DFT results

LDA gives tetragonal TiMoRu2N2 (P4mm) a DOS within ~0.2 eV of EF of 0.766 states/eV per atom.
LDA gives β-FeB (Pnma) (spin-unpolarized) a DOS within ~0.2 eV of EF of 1.375 states/eV per atom.
PBE gives orthorhombic LiPdCu (Imma) (in the unit cell of LiAuCu) a DOS within ~0.2 eV of EF of 0.336 states/eV per atom.
LAK predicts that MgCu3 (Cmmm) (on the lattice of MgAg3) has a DOS within ~0.2 eV of EF of 0.324 states/eV per atom and a ⟨vF⟩ of 9.715 10⁵ m/s.
PBEsol predicts that rhombohedral Ti2NO (R-3m) (in the unit cell of Zr2NO) has a DOS within ~0.2 eV of EF of 0.531 states/eV per atom and a ⟨vF⟩ of 3.552 10⁵ m/s.
PBEsol predicts that rock-salt HfN (+1.5% biaxial (001) strain at constant perpendicular cell length) has a DOS within ~0.2 eV of EF of 0.303 states/eV per atom, a ⟨vF⟩ of 10.84 10⁵ m/s, an E(ε) − E(0) of 11.33 meV/atom and a mean in-plane normal stress in the tension-positive convention of 10.15 GPa.
LDA (VWN) predicts that hexagonal ordered ZnSe0.5Te0.5 (P-6m2) has a DOS within ~0.2 eV of EF of 0.245 states/eV per atom and a ⟨vF⟩ of 5.164 10⁵ m/s.
BLYP predicts that hexagonal ordered Hf0.25Zr0.75 (P63/mmc) has a DOS within ~0.2 eV of EF of 0.952 states/eV per atom.
WC predicts that cubic Fe3Au (Pm-3m) has a DOS within ~0.2 eV of EF of 0.936 states/eV per atom, a degree of spin polarisation around EF of -63.31 % and a largest atomic spin magnetic moment of 2.509 μB.
PW91 predicts that orthorhombic PdNiSi2 (Pmn21) (under biaxial strain of -0.5% in the (100) plane) has a DOS within ~0.2 eV of EF of 0.259 states/eV per atom.
r2SCAN gives tetragonal MoWO5 (I4mm) (under an applied pressure of 3 GPa) a DOS within ~0.2 eV of EF of 0.373 states/eV per atom.
PBE gives trigonal ordered MoGe0.5Sn0.5 (P3m1) a DOS within ~0.2 eV of EF of 0.411 states/eV per atom and a ⟨vF⟩ of 3.493 10⁵ m/s.
r2SCAN predicts that Nb4ZrN5 (R-3m) has a DOS within ~0.2 eV of EF of 0.450 states/eV per atom.
PBE gives monoclinic Ni2Cu3 (C2/m) (under biaxial strain of -1.2% in the (001) plane) (remark: doubtful) a DOS within ~0.2 eV of EF of 0.738 states/eV per atom.
PBE gives orthorhombic Sr4In2PN (Amm2) (+2% strain along [100], no Poisson relaxation) (remark: doubtful: the average over energy may be far from the value at the Fermi level itself, and can even change the other way) a DOS within ~0.2 eV of EF of 0.507 states/eV per atom.
LAK predicts that monoclinic Li3Al2Bi2 (C2/m) (in the unit cell of Li3Al2Sb2) has a DOS within ~0.2 eV of EF of 0.234 states/eV per atom.